DFT results

In2Au4ScLa in R-3m, rhombohedral, Ag_Au (14-fold site), 1 in 16 / r²SCAN / a-axis lattice constant: 4.815 Å / length of lattice vector c: 25.63 Å / avg. dopant–NN distance (14 neighbors): 3.133 Å / volumetric strain based on volume per atom: 0.078 %
vysotskite (palladium sulfide), Sb_Pd (site 2 of 3), 6.25% Sb / r²SCAN / a-axis lattice constant: 6.555 Å / length of lattice vector c: 6.653 Å / avg. dopant–NN distance (4 neighbors): 2.622 Å / volumetric strain based on volume per atom: 2.774 %
In5AgLa6, thin (010)-oriented layer, about 8 Å thick ({110} on the underlying cubic axes) / GGA-PBEsol / a-axis lattice constant: 5.441 Å / lattice constant b: 7.862 Å / mean NN distance: 3.293 Å / vertical distance between the top and bottom atoms: 5.623 Å
vanadium diselenide in P63/mmc, hexagonal / r²SCAN+D3(BJ) / a-axis lattice constant: 3.364 Å / length of lattice vector c: 24.86 Å
Al2GaSc3N6 in P3m1, trigonal, C_N (site 6 of 6), 1 in 18 / r²SCAN / a-axis lattice constant: 3.330 Å / length of lattice vector c: 15.75 Å / avg. dopant–NN distance (4 neighbors): 2.088 Å / volumetric strain based on volume per atom: 0.709 %
Sn3AuBa in I4mm, tetragonal, In_Au, 1 in 5 / r²SCAN / a-axis lattice constant: 5.147 Å / length of lattice vector c: 11.08 Å / avg. dopant–NN distance (5 neighbors): 2.950 Å / volumetric strain based on volume per atom: 2.474 %
MnCdBr4 in R-3m, rhombohedral / r²SCAN+rVV10 / a-axis lattice constant: 3.917 Å / length of lattice vector c: 37.71 Å
Ir3S8 in R-3, Se substituting for S (4-fold site), 1 in 24 / r²SCAN / a-axis lattice constant: 8.036 Å / length of lattice vector c: 9.948 Å / avg. dopant–NN distance (4 neighbors): 2.420 Å / volumetric strain based on volume per atom: 1.036 %
Ti5S4 in I4/m, tetragonal, N_S, 1 in 12 / r²SCAN / a-axis lattice constant: 9.359 Å / length of lattice vector c: 3.331 Å / avg. dopant–NN distance (6 neighbors): 2.202 Å / volumetric strain based on volume per atom: -1.477 %
Sc2Se2Te in Immm, orthorhombic / GGA-PBEsol / a-axis lattice constant: 3.910 Å / lattice constant b: 5.320 Å / length of lattice vector c: 12.40 Å / theoretical density: 4.833 g/cm3 / mean NN distance: 2.707 Å / mean bond length at the Sc site for 6-fold coordination: 2.737 Å
orthorhombic LaInO3 in Pnma, Rh substituting for In, 1 in 8 / HSE / a-axis lattice constant: 5.914 Å / lattice constant b: 8.188 Å / length of lattice vector c: 5.692 Å / avg. dopant–NN distance (6 neighbors): 2.078 Å / volumetric strain based on volume per atom: -1.518 %
zinc titanium nitride in Pna21, orthorhombic / HSE / a-axis lattice constant: 5.658 Å / lattice constant b: 6.536 Å / length of lattice vector c: 5.186 Å / theoretical density: 4.893 g/cm3 / mean NN distance: 1.944 Å / minimum interatomic distance: 1.906 Å
ZnO in R3m, N substituting for O (site 3 of 4), 6.25% N / r²SCAN / a-axis lattice constant: 3.218 Å / length of lattice vector c: 31.55 Å / avg. dopant–NN distance (4 neighbors): 1.932 Å / volumetric strain based on volume per atom: -0.114 %
Pt5Y4Ca, thin (101)-oriented layer, about 10 Å thick ({510} on the underlying cubic axes) / GGA-PBEsol / a-axis lattice constant: 3.454 Å / lattice constant b: 17.62 Å / mean NN distance: 2.811 Å / vertical distance between the top and bottom atoms: 8.947 Å
V7Rh in Im-3m, Cu substituting for Rh, 1 in 4 / r²SCAN / a-axis lattice constant: 5.946 Å / avg. dopant–NN distance (8 neighbors): 2.589 Å / volumetric strain based on volume per atom: -0.343 %
Zr2HfSSe5 in P3m1, trigonal, As_Se (site 3 of 5), 1 in 20 / r²SCAN+D3(BJ) / a-axis lattice constant: 3.754 Å / length of lattice vector c: 18.18 Å / avg. dopant–NN distance (3 neighbors): 2.646 Å / volumetric strain based on volume per atom: -1.098 %
Mo2Ta2S3Se5 in P3m1, trigonal / r²SCAN+rVV10 / a-axis lattice constant: 3.332 Å / length of lattice vector c: 25.51 Å
Ba4Mg2RhCu in P-6m2 / r²SCAN / a-axis lattice constant: 4.659 Å / length of lattice vector c: 17.53 Å
SbSeCl in R-3m, rhombohedral, Sn_Sb, 1 in 8 / r²SCAN+D3(BJ) / a-axis lattice constant: 4.007 Å / length of lattice vector c: 36.57 Å / avg. dopant–NN distance (6 neighbors): 2.744 Å / volumetric strain based on volume per atom: 0.320 %
ZnMg3Si4N8 in P1, triclinic / r²SCAN / a-axis lattice constant: 4.995 Å / lattice constant b: 5.260 Å / length of lattice vector c: 6.397 Å
LaCoBN in P4/nmm / r²SCAN / a-axis lattice constant: 3.720 Å / length of lattice vector c: 7.376 Å
NaHClBr in Cm, monoclinic, Te_Br, 1 in 9 / GGA-PBEsol / a-axis lattice constant: 7.920 Å / lattice constant b: 4.208 Å / length of lattice vector c: 6.572 Å / mean shortest interatomic distance from the doping site: 1.733 Å / volumetric strain based on volume per atom: 0.187 %
SnNiPdZr in F-43m, cubic / r²SCAN / a-axis lattice constant: 6.446 Å
Ta2AlScO8 in P2/m, monoclinic / r²SCAN / a-axis lattice constant: 4.638 Å / lattice constant b: 3.058 Å / length of lattice vector c: 9.363 Å
InGaAlSb3 in Pm / r²SCAN / a-axis lattice constant: 7.701 Å / lattice constant b: 4.447 Å / length of lattice vector c: 10.90 Å
Al7Ag2Mg3 in R-3m, rhombohedral, Sn_Al (7-fold site), 1 in 28 / r²SCAN (remark: doubtful: the cells may differ in a second way, such as a distortion that only some of them made, so their differences needn't come from the stated change) / a-axis lattice constant: 5.464 Å / length of lattice vector c: 26.02 Å / volumetric strain based on volume per atom: 1.571 %
CrSc2SbO8 in Cmmm, orthorhombic, Hf_Sc, 1 in 8 / r²SCAN / a-axis lattice constant: 6.521 Å / lattice constant b: 6.732 Å / length of lattice vector c: 6.177 Å / avg. dopant–NN distance (6 neighbors): 2.067 Å / volumetric strain based on volume per atom: 0.550 %
In2La6CO in Fm-3m, cubic, N_C, 1 in 4 / r²SCAN / a-axis lattice constant: 10.31 Å / avg. dopant–NN distance (6 neighbors): 2.547 Å / volumetric strain based on volume per atom: -0.824 %
α-cristobalite SiO2 in P41212 / HSE / a-axis lattice constant: 5.064 Å / length of lattice vector c: 7.077 Å [measured: a = 4.97, c = 6.93 Å (α-cristobalite, 298 K)]
Zn3CdS2Se2 in R3m, rhombohedral / r²SCAN / a-axis lattice constant: 3.987 Å / length of lattice vector c: 39.29 Å
tantalum pentoxide in Pmmn, orthorhombic, Al_Ta, 6.25% Al / r²SCAN / a-axis lattice constant: 3.831 Å / lattice constant b: 12.94 Å / length of lattice vector c: 3.863 Å / avg. dopant–NN distance (6 neighbors): 1.913 Å / volumetric strain based on volume per atom: -0.983 %
Hf3Si2 in P4/mbm, Pb substituting for Hf (6-fold site), 1 in 18 / r²SCAN / a-axis lattice constant: 7.003 Å / length of lattice vector c: 3.720 Å / avg. dopant–NN distance (6 neighbors): 2.954 Å / volumetric strain based on volume per atom: 1.688 %